We ran PET-OMat-S (machine-learned potential) on LiYHfZr (P3m1) and found that its G_VRH is 17.51 GPa, its E_VRH is 46.06 GPa, its elastic stiffness constant C11 is 84.70 GPa, its elastic stiffness constant C12 is 46.53 GPa, its elastic stiffness constant C13 is 18.42 GPa and its elastic stiffness constant C33 is 56.09 GPa. We ran MACE-MPA-0 (machine-learned potential) on SnSi2Ge3 (P3m1) and found that its G_VRH is 29.99 GPa, its E_VRH is 78.04 GPa, its elastic stiffness constant C11 is 107.3 GPa, its elastic stiffness constant C12 is 44.19 GPa, its elastic stiffness constant C13 is 42.28 GPa and its elastic stiffness constant C33 is 117.4 GPa. When Mg2TiSn3O10 (Cm) is calculated with SevenNet-l3i5 (machine-learned potential), the G_VRH is 57.48 GPa, the E_VRH is 151.1 GPa, the ω_max(Γ) of the simulation cell is 717.6 cm⁻¹, the energy relative to the composition-weighted average of MgTi2O5 and MgSn2O5 in their Cmcm forms is 21.18 meV/atom, the ν (Hill average) is 0.314 and the speed of sound (longitudinal, polycrystalline) is 6.603 km/s. When Fe5Ni3B4 (Pm) is calculated with SevenNet-l3i5 (machine-learned potential), the G_VRH is 92.84 GPa, the E_VRH is 241.6 GPa, the ω_max(Γ) of the simulation cell is 544.8 cm⁻¹ and the energy relative to the composition-weighted average of Ni2B and Fe2B in their I4/mcm forms is 66.28 meV/atom. When Fe4Sb3AsS4 (P1) is calculated with PET-OMat-S (machine-learned potential), the G_VRH is 86.77 GPa, the E_VRH is 217.2 GPa, the ω_max(Γ) of the simulation cell is 431.1 cm⁻¹, the energy relative to the composition-weighted average of FeSbS and FeAsS in their P21/c forms is 15.31 meV/atom, the ν (Hill average) is 0.252 and the speed of sound (longitudinal, polycrystalline) is 6.202 km/s. When cubic perovskite caesium cadmium chloride is calculated with PET-OMat-S (machine-learned potential), the G_VRH is 14.25 GPa, the E_VRH is 36.74 GPa, the elastic stiffness constant C11 is 52.18 GPa, the elastic stiffness constant C12 is 17.35 GPa, the elastic stiffness constant C44 is 12.46 GPa and the ν (Hill average) is 0.289. When Ir4Ni2Pd2Ge3Si5 (Pm) is calculated with PET-OMat-S (machine-learned potential), the G_VRH is 67.99 GPa, the E_VRH is 179.5 GPa, the ω_max(Γ) of the simulation cell is 390.1 cm⁻¹ and the energy relative to the composition-weighted average of Ir4Ni4Ge3Si5 and Ir4Pd4Ge3Si5 in their Pm forms is 6.912 meV/atom. We ran PET-MAD-S 1.6 (machine-learned potential) on Al6NP2As3 (Cm) and found that its G_VRH is 48.08 GPa, its E_VRH is 120.8 GPa, its ω_max(Γ) of the simulation cell is 582.1 cm⁻¹, its ν (Hill average) is 0.256, its calculated Vickers hardness (empirical relation) is 7.261 GPa and its speed of sound (longitudinal, polycrystalline) is 6.704 km/s. We ran MACE-MPA-0+D3(BJ) (machine-learned potential) on Ga3Al3As3Sb2P (P31m) and found that its G_VRH is 33.93 GPa, its E_VRH is 88.51 GPa, its ω_max(Γ) of the simulation cell is 388.2 cm⁻¹, its energy relative to the composition-weighted average of GaAlAsSb and GaAlAsP in their P3m1 forms is -10.16 meV/atom, its ν (Hill average) is 0.304 and its calculated Vickers hardness (empirical relation) is 5.124 GPa. When In2AlGaP2As2 (Pm) is calculated with SevenNet-0 (machine-learned potential), the G_VRH is 25.11 GPa, the E_VRH is 66.01 GPa and the energy relative to the composition-weighted average of InGaPAs and InAlPAs in their Pmn21 forms is -1.635 meV/atom. We ran PET-OMat-S (machine-learned potential) on Hf8C5N (C222) and found that its G_VRH is 123.7 GPa, its E_VRH is 307.2 GPa, its ω_max(Γ) of the simulation cell is 643.2 cm⁻¹, its energy relative to the composition-weighted average of Hf4N3 and Hf4C3 in their I4/mmm forms is -15.01 meV/atom, its ν (Hill average) is 0.242 and its speed of sound (longitudinal, polycrystalline) is 5.362 km/s. We ran PET-OMAD-S (machine-learned potential) on Ga6PNAs4 (Cm) and found that its G_VRH is 41.70 GPa, its E_VRH is 105.5 GPa, its ω_max(Γ) of the simulation cell is 536.2 cm⁻¹ and its energy relative to the composition-weighted average of Ga3PAs2 and Ga3NAs2 in their Cm forms is 15.18 meV/atom. We ran PBEsol on Sc4As3P (Pm-3m) and found that its G_VRH is 59.44 GPa, its E_VRH is 147.7 GPa, its ω_max(Γ) of the simulation cell is 276.2 cm⁻¹, its energy relative to the composition-weighted average of ScAs and ScP in their Fm-3m forms is 8.522 meV/atom, its ν (Hill average) is 0.243 and its speed of sound (longitudinal, polycrystalline) is 6.127 km/s. When Sn2Si3C2Ge3 (Cm) is calculated with PET-OMat-S (machine-learned potential), the G_VRH is 50.99 GPa, the E_VRH is 127.7 GPa, the ν (Hill average) is 0.252, the calculated Vickers hardness (empirical relation) is 7.700 GPa, the speed of sound (longitudinal, polycrystalline) is 5.602 km/s and the transverse elastic wave velocity in the polycrystal is 3.228 km/s. When RuGe (Pm-3m) is calculated with r2SCAN, the G_VRH is 75.73 GPa, the E_VRH is 204.9 GPa, the elastic stiffness constant C11 is 431.0 GPa, the elastic stiffness constant C12 is 132.0 GPa, the elastic stiffness constant C44 is 46.25 GPa and the ν (Hill average) is 0.353. We ran PET-MAD-S 1.6 (machine-learned potential) on Nb3W (Fm-3m) and found that its G_VRH is 28.82 GPa, its E_VRH is 80.89 GPa, its ω_max(Γ) of the simulation cell is 194.5 cm⁻¹, its enthalpy of mixing ΔH_mix with respect to pure Im-3m niobium and Im-3m tungsten is -11.66 meV/atom, its ν (Hill average) is 0.403 and its speed of sound (longitudinal, polycrystalline) is 4.034 km/s.